DFT results

Compound	Symmetry	System	Functional	Remark	Result
ZnPdF<sub>6</sub> (01-12)	R-3	F-terminated, with 2 F beneath, from the bulk band edges	r2SCAN meta-GGA	-	EA 7.53 eV
MgO	Fm-3m	Li on Mg's site next to N on O's site	PBE0	-	(+3/0) thermodynamic transition level above the valence band edge 1.62 eV; (0/-1) thermodynamic transition level above the valence band edge 2.09 eV; (-1/-2) thermodynamic transition level above the valence band edge 3.77 eV
GdTiO3	Pnma	-	r2SCAN+U	-	ΔH<sub>f</sub> -3.55 eV per atom
Pd<sub>6</sub>Te (0001)	R-3m	terminated by half a plane of Te, with Pd beneath	r2SCAN meta-GGA	-	outward relaxation of surface Te atoms relative to the slab center -0.32 Å
La3CrN5	I4/mcm	(112) surface, ending in half a plane of La over N, from the bulk band edges	r2SCAN meta-GGA	-	EA 1.27 eV
MgBe<sub>2</sub>Te<sub>3</sub>	Cc	Pr at the Mg position	r2SCAN+rVV10 with HSE06 band edges	further charges may be stable	0–0 transition energy for hole capture starting from charge state 0 1.94 eV; relaxation energy for hole capture in charge state 0 0.40 eV; average phonon energy ⟨ħω⟩ for hole trapping at a defect of charge 0 32 meV; ΔE<sub>b</sub> (classical, nonradiative hole capture, q = 0) 1.45 eV; emission peak energy for radiative hole capture in charge state 0 1.53 eV; emission bandwidth at room temperature for hole capture by a center of charge 0 0.36 eV
Ti<sub>5</sub>CN<sub>4</sub>	R-3m	C/N site exchange, charge: 0	r2SCAN meta-GGA	-	ΔE for site exchange of a nearby atom pair -0.23 eV
Y(SH)<sub>2</sub>Cl	P2<sub>1</sub>/m	-	r2SCAN+rVV10	-	H–S nearest-neighbor distance 1.35 Å; H–Cl nearest-neighbor distance 2.69 Å; Y–Cl nearest-neighbor distance 2.77 Å
Na<sub>2</sub>TiCl<sub>6</sub>	R-3	-	r2SCAN+rVV10	-	energy per unit area required to peel a layer from the bulk 10.9 meV/Å²; E<sub>exfoliation</sub> 47 meV/atom; monolayer IP 8.36 eV; electron affinity of an isolated layer 5.64 eV; layer thickness z<sub>max</sub> − z<sub>min</sub> from atomic coordinates 2.74 Å
4H-SiC	-	Si-vacancy-assisted migration of Si-site Ga, q = -2, unpaired electrons: 3	r2SCAN meta-GGA	The lowest form has the vacancy as far from the guest as the definition allows, so they may repel, and be kept together only by the definition; At the lowest form or the saddle a carrier is only weakly bound, and spreads over much of the supercell; If the spin changes on the way, to 1 unpaired electrons, the barrier in r2SCAN could be as low as 3.64 eV; If the spin changes on the way, to 1 unpaired electrons, the barrier in HSE06 could be as low as 3.52 eV; this method missed its lab check	E<sub>mig</sub> (within the (0 0 1) plane) 3.78 eV
wurtzite-derived Mg<sub>2</sub>PN<sub>3</sub>	-	Al at the Mg position	r2SCAN with HSE06 band edges	further charges may be stable	number of unpaired electrons per defect of charge +1 0.00; number of unpaired electrons per defect of charge 0 1
SrCu2O2	I41/amd	(101) surface, ending in half a plane of Cu over SrO, from the bulk band edges	r2SCAN meta-GGA	-	VBM depth below vacuum 3.16 eV
Zn<sub>3</sub>BeTe<sub>4</sub>	I-42m	Te antisite on the Zn site, on the 2a site, fractional coordinates 0, 0, 0	r2SCAN+rVV10 with HSE06 band edges	-	number of unpaired electrons per defect of charge +2 0.00; number of unpaired electrons per defect of charge +1 1; number of unpaired electrons per defect of charge 0 0.00; number of unpaired electrons per defect of charge -1 1; number of unpaired electrons per defect of charge -2 0.00
MnSiO<sub>3</sub>	C2/c	-	r2SCAN+U	-	magnetization M 0.00 μ_B/atom
Ca<sub>3</sub>VN<sub>3</sub>	Cmcm	S at the N position, Wyckoff position 8g (0.19, 0.62, 0.25)	r2SCAN with HSE06 band edges	-	(+1/0) thermodynamic transition level above the valence band edge 1.00 eV; (+1/0) thermodynamic transition level below the conduction band edge 0.88 eV
hexagonal perovskite Ba<sub>3</sub>NiIr<sub>2</sub>O<sub>9</sub> (0001)	-	terminated by half a plane of Ni, with BaO<sub>3</sub> beneath	r2SCAN meta-GGA	-	surface energy σ 0.88 J m⁻²
BeCdGe<sub>2</sub>P<sub>4</sub>	I-4	Ge antisite on the Be site, in the growth regime where the defect forms most readily	r2SCAN with HSE06 band edges	further charges may be stable	E<sub>form</sub> (E<sub>F</sub> at midgap) 0.83 eV
Ba8Rh2O	C2/m	-	r2SCAN+rVV10	-	net magnetisation M of the isolated layer 0.55 μB per formula unit; layer thickness z<sub>max</sub> − z<sub>min</sub> from atomic coordinates 3.38 Å; bulk layer spacing d 7.34 Å; shortest interlayer contact 4.62 Å
SrRuO<sub>3</sub> (100)	Cm	Ru-terminated, with Sr beneath, from the bulk band edges	HSE06 hybrid DFT	-	VBM depth below vacuum 5.01 eV
M-YTaO4	C2/c	Y vacancy, in the growth that favours it most	r2SCAN with HSE06 band edges	-	energy of formation for net charge +2 with the electron chemical potential at the VBM 3.83 eV; energy of formation for net charge -1 with the electron chemical potential at the VBM 7.97 eV; energy of formation for net charge -2 with the electron chemical potential at the VBM 9.19 eV; energy of formation for net charge -3 with the electron chemical potential at the VBM 10.57 eV
Ba<sub>4</sub>InIrO<sub>8</sub> (041)	Cmmm	BaO-terminated, with 2 O beneath and, on the other side, BaO-terminated, with In and 2 O beneath	r2SCAN meta-GGA	-	mean E<sub>surf</sub> 0.86 J m⁻²; half the trace of the mean surface stress tensor (tensile positive) 0.5 N/m
Sr<sub>2</sub>Sc<sub>2</sub>(B<sub>2</sub>O<sub>5</sub>)(BO<sub>3</sub>)<sub>2</sub>	P-1	Sr antisite on the Sc site	r2SCAN with HSE06 band edges	further charges may be stable	number of unpaired electrons per defect of charge 0 1; number of unpaired electrons per defect of charge -1 0.00
ScAlTe<sub>3</sub> (010)	Ama2	Te-terminated, with Te and Al beneath	r2SCAN+rVV10	-	outward relaxation of surface Te atoms relative to the slab center 0.02 Å
BaNbSbO<sub>6</sub>	P-31c	O vacancy, in the growth regime where the defect forms most readily	r2SCAN with HSE06 band edges	further charges may be stable	energy of formation for net charge +2 with the electron chemical potential at the VBM -3.85 eV; energy of formation for net charge +1 with the electron chemical potential at the VBM -1.13 eV; energy of formation for net charge 0 with the electron chemical potential at the VBM 0.97 eV
monoclinic Bi<sub>2</sub>O<sub>3</sub> (10-1)	-	terminated by Bi (out of BiO), with O (out of BiO) and Bi beneath, from the bulk band edges	r2SCAN meta-GGA	-	EA 2.19 eV
LaSb<sub>5</sub>O<sub>12</sub> (10-14)	R-3m	terminated by half a plane of Sb, with SbO beneath, from the bulk band edges	r2SCAN meta-GGA	-	EA 2.98 eV
monoclinic double perovskite Sr<sub>2</sub>NiTeO<sub>6</sub>	-	neutral O vacancy, Wyckoff position 4i (0.26, 0, 0.2), O-rich limit	r2SCAN+U	-	change in total magnetic moment 0.0 μB
Zn<sub>2</sub>TeSe	P3m1	Li at the Zn position, under growth conditions most conducive to the defect, on the 1a site at (0, 0, 0)	r2SCAN+rVV10 with HSE06 band edges	-	E<sub>form</sub> (E<sub>F</sub> at midgap) -0.21 eV
SrPdIn<sub>2</sub> (010)	Cmcm	Sr-terminated, with 2 In beneath	r2SCAN meta-GGA	-	surface energy σ 0.66 J m⁻²
Cu<sub>2</sub>CdGeTe<sub>4</sub>	I-42m	Cu antisite on the Cd site	DD-RSH-CAM	-	(0/-1) thermodynamic transition level above the valence band edge 0.04 eV; (0/-1) thermodynamic transition level below the conduction band edge 0.77 eV
CaMg<sub>2</sub>Ag<sub>2</sub>Sn<sub>2</sub> (01-12)	R-3m	Ca-terminated, with Ag beneath	r2SCAN meta-GGA	-	work function 2.86 eV
TiCuSn (0001)	P6<sub>3</sub>mc	terminated by half a plane of Ti, with Cu beneath and, on the other side, terminated by half a plane of Ti, with Sn beneath	r2SCAN meta-GGA	-	mean E<sub>surf</sub> 1.32 J m⁻²; half the trace of the mean surface stress tensor (tensile positive) 0.7 N/m